First-principles data

Ca3In2 (C2/c, no. 15); r²SCAN; imaginary dielectric function ε_2 (interband only) at 3 eV: 4.8; imaginary dielectric function ε_2 (interband only) at 5 eV: 5.4
Sr2IrZn3 (Fmmm, no. 69); r²SCAN; plasma energy ħω_p: 3.91 eV; v_F,rms: 4.81 ×10⁵ m/s; λ × ρ_0: 17.4 ×10⁻¹⁶ Ω m²; plasma frequency along the direction where it is lowest: 2.34 eV; maximum plasma energy ħω_p: 4.69 eV; ρ × λ (best axis): 12.0 ×10⁻¹⁶ Ω m²